Computed values

BiGeTe3 [#162]
functional: optB86b-vdW
net magnetization: 0.0 Bohr magnetons per atom

magnesium zirconate (MgZrO3) [#161]
functional: r2SCAN0
net magnetization: 0.0 Bohr magnetons per atom

MgCrF6 [#148]
functional: r2SCANh
remark: the magnetic order is undecided
net magnetization: 0.2 Bohr magnetons per atom

chalcopyrite copper aluminum ditelluride
functional: HSE06+D3
net magnetization: 0.0 Bohr magnetons per atom

La2PtGe3 [#164]
functional: r²SCAN
net magnetization: 0.0 Bohr magnetons per atom

SrNi4O8 [#166]
functional: r2SCANh
net magnetization: 0.0 Bohr magnetons per atom

Cu2HgSiS4 [#31]
functional: HSE06
net magnetization: 0.0 Bohr magnetons per atom

Ni5Sb2 [C2/m]
functional: r²SCAN
net magnetization: 0.0 Bohr magnetons per atom

Ba2CuMn2F14 [#15]
functional: r2SCAN+U
remark: the magnetic order is undecided
net magnetization: 0.3 Bohr magnetons per atom

AuTaS2 [#187]
functional: r²SCAN
net magnetization: 0.0 Bohr magnetons per atom

ordered GaSe0.5S0.5 [#164]
functional: r2SCAN+rVV10
net magnetization: 0.0 Bohr magnetons per atom

VCoIr [P21/m]
functional: r²SCAN
net magnetization: 0.2 Bohr magnetons per atom

CaCoF5 [#15]
functional: r2SCAN+U
net magnetization: 0.0 Bohr magnetons per atom

BaPd3P2 [#12]
functional: r2SCANh
net magnetization: 0.0 Bohr magnetons per atom

BaIn6 [Cmmm]
functional: r²SCAN
net magnetization: 0.0 Bohr magnetons per atom

Ga2TeSe2 [#109]
functional: r2SCAN+rVV10
net magnetization: 0.0 Bohr magnetons per atom